DFT results

Within PET-OMat-S (machine-learned potential), Zn2HgCdMg2Te6 (space group P2, #3) (+1.2% biaxial strain in the (001) plane) (remark: without LO-TO splitting) is found to have an ω_max(Γ) of 247 cm-1.
Within HSE06, K2CsOI (space group P4/mmm, #123) (remark: doubtful: the cell and its end members may not have kept one structure) is found to have an alloy formation enthalpy from the Pm-3m parent compounds K3OI and Cs3OI of 23.06 meV per atom.